Computed values

Si3H8 adsorbed on the Si-terminated (011) surface of MnP-type RhSi (axes b < a < c) with 8.8 Cl per nm² adsorbed beforehand, 1.58 nm² cell by rev-vdW-DF2 (remark: this method missed its lab check on clean surfaces) → adsorbate binding energy (negative = attractive) -0.69 eV
chlorinated monoclinic HfO2(-111) with 2.3 terminal and 6.9 bridging Cl per nm², one impact of a neutral 50 eV Ar atom, incident along the normal, on a line that passes 0.48 Å from Cl 1.1 Å above the top and 1.72 Å from Hf 0.6 Å below the top, slab at 0 K, at the moment of the greatest force on the projectile by RPBE on r2SCAN geometries (remark: not checked against measurements; one trajectory, not a mean) → relative potential energy (reference: substrate at rest, projectile far from the surface) 22.39 eV
surface-bound acetylacetonato ligands on Al-terminated NiAl (100), 1.49 nm² cell, acac: acetylacetonate by rev-vdW-DF2 (remark: not checked against measurements; a forced packing, past saturation) → Ē_f per adsorbate (θ = 4.0 nm⁻², zero of energy: CH4(g), H2O(g), H2(g)) 2.79 eV
bare Co(0001), surface Co atom (bonded to H and 9 Co, and to B of the adsorbate; 0.1 Å above the adsorbate-free surface's top heavy atom; one of 2 alike) beside the adsorbed product of the step B2H6 → H* + B2H5* (B2H6 dissociates at its B-H bond), coverage 1.19 per nm² by r2SCAN+rVV10 (remark: the product may have lower forms) → length of the Co–H bond 1.76 Å, shortest Co–Co bond 2.43 Å, max. Co-Co bond distance 2.51 Å, r(Co_surf–B_ads) 2.19 Å
intermediate formed during Ge–O scission of Ge(OH)3-OGe(OH)3 (GeO2 model cluster) by OH⁻ in water, no further explicit waters, etchant at 1 mol/L, associative path; at this point: adduct by B3LYP-D4/C-PCM → internuclear distance of the scissile Ge–O bond to the leaving group 1.927 Å
the sublimation 2 HgI2(s) → Hg2I4(g), layered structure, space group P42/nmc, 8 formula units per primitive cell by rev-vdW-DF2 (remark: this method missed its lab check on differences between like compounds; probably too high, as the crystal has no thermal expansion or disorder) → molar sublimation entropy Δ_subS_m(298 K, 1 bar) 214 J/(mol K)
acidic hydrolysis of Si(SiH3)3–Cl (a cluster model for Si after halogen-based etching) at its Si–Cl bond by H3O⁺ in water, 2 further explicit waters, etchant at 1 mol/L, associative path by LC-ωPBE-D3(BJ)/SMD//B3LYP-D4 (remark: this method missed its lab check; no saddle was found, so a constrained structure stands in for it; probably too high, as the hydronium must stay beside the bond) → free energy of the Si–O bond-forming transition state TS1 relative to the isolated reactants at 25 °C 79.1 kJ/mol, ΔG_TS2 (Si-Cl breaking + H transfer, T = 25 °C, relative to the free reactants) 83.7 kJ/mol
gallium(III) nitride, complex of Ga-site Fe and a missing Ga atom, in its lowest form at each charge by HSE06 (remark: the spin is unsure; not checked against measurements) → relaxation volume ΔV_rel of the -1 charge state, Fermi energy at the valence band edge 3.6 Å^3, relaxation volume in charge state -1 with the Fermi level at the conduction band minimum -2.5 Å^3, dΔE_f/dε for (001) in-plane biaxial strain (positive in tension), q = -1, ε_F = 0 at the VBM -40 meV/%, strain derivative of the defect formation energy for uniaxial stress along [100] (tensile strain positive), charge state -1, E_F at the VBM, minimum over defect orientations -18 meV/%, upper limit over orientations of the formation energy vs. tensile strain slope, uniaxial stress along [100], charge -1, Fermi energy at the valence band edge -9 meV/%
vacancy-mediated diffusion of substitutional Ti paired with a vacancy on the Al sublattice along the Σ3 (112)[1-10] symmetric tilt boundary of CsCl-type IrAl by r2SCAN (remark: not checked against measurements) → E_m along [1-10] 2.82 eV, E_m along [11-1] 3.73 eV, minimum migration barrier over directions, relative to the bulk value -0.86 eV, migration barrier in the easiest direction minus the bulk's, plus the segregation energy -0.80 eV
amorphous gallium zinc oxide with an atomic Ga:Zn ratio of 2:1, H atom (of a hydroxyl; nearest O at 0.973 and 2.47 Å; its O has Ga at 1.93 Å (which has 4 O), Ga at 1.95 Å (4 O)) at an O vacancy with two H 3.4 and 5.8 Å away (charge +2; as one H on metal and a hydroxyl; the missing O was bonded to 2 Ga and 1 Zn; the metals nearest to the vacant site are Ga at 1.7 Å, Ga at 2.0 Å, Zn at 2.2 Å, Ga at 3.3 Å and Zn at 3.4 Å) by r2SCAN (remark: such values missed their lab check, which had only other elements; a learned potential made the glass; includes a lasting rearrangement of the glass) → ²H quadrupole coupling constant C_Q 0.280 MHz, η_Q 0.09
TaN (Fm-3m), free-standing 1.32 nm thick (100) film, 6 atomic layers, 300 K, current along [011] by RPBE on rescaled r2SCAN geometries (remark: not checked against measurements) → ballistic conductance per unit width G/W 20.9 G₀/nm, area-specific ballistic conductance G_bal/A 1.22 ×10¹⁵ S/m², ballistic conductance per unit area normalised by its bulk value 0.754, (σ/τ)/(σ/τ)_bulk at equal constant τ 0.606
bare Ir(111), O atom (in C2CoNO3; bonded to C; O-C 1.14 Å) of reacted Co(CO)3(NO) (split into C2CoNO3 (on Ir) and CO (on Ir)), coverage 0.98 per nm² by r2SCAN+rVV10 (remark: other products may be lower) → height above the topmost non-hydrogen atom of the adsorbate-free surface 4.6 Å
sinoite (disilicon dinitride oxide), Si-site Sb, net spin 1 μB at charge -2 and 0 μB at charge -3, in a metastable form at charge -2 by HSE06 (remark: one charge is never the lowest (negative U); the same atoms are lower as another defect; such values missed their lab check) → FWHM at 0 K of the luminescence from hole capture by a centre of charge -3 0.56 eV
the reaction AlH3(N(CH3)3)* → AlH2(N(CH3)3)* + H* on Al-terminated RuAl(100) precovered with 5.6 Cl per nm², 1.07 nm² cell by optB88-vdW//rev-vdW-DF2 (remark: the same calculation in rev-vdW-DF2 missed its lab check on clean surfaces' barriers; the search may have missed a lower arrangement of the layer; any barrier to entering the layer is left out) → apparent activation barrier, referenced to the gas-phase reactant -2.56 eV
the aqueous oxidation of the Ge-Ge bond of GeH2(GeH3)-GeH3 (a cluster model of germanium) by Br2, 3 further explicit waters, etchant at 1 mol/L, one-step oxidation by ωB97M-V/SMD//B3LYP-D4 (remark: this method missed its lab check; ωB97M-V's barriers for Ge and SiGe are far above those from measured etch rates) → Δ‡G at 25 °C (greatest increase from the reactants or any preceding local minimum) 103.8 kJ/mol, common logarithm of the transition-state theory (TST) rate per bond per second in 1 molar etchant at 25 °C -5.4, log10 of the bimolecular Eyring rate constant per bond (L mol⁻¹ s⁻¹, 25 °C, dilute limit) -5.4
bare (110)-oriented Mo, band of the B-F stretch of F bonded to B (one mode per cell) at the reacting site before the step F* + BF2* → BF3 (earlier: BF3 dissociates at its bond to F), 1.1 nm² cell by r2SCAN+rVV10 → mean bond length ⟨r⟩ of the stretching bonds 1.325 Å, Cartesian force constant of the bonded pair projected onto the bond axis 33.4 eV/Å²